Formula; Space group; Case; Functional; Average lattice thermal conductivity for a grain size of 20 nm at 300 K (BTE, r2SCAN+U, atomic mass of one element changed) [W m⁻¹ K⁻¹]
delafossite CuAlO2; R-3m, No. 166; temperature: 300, grain: 20, mass of: Al, mass: 45.0; Boltzmann equation in r²SCAN+U, with Al's mass set to 45; 13.98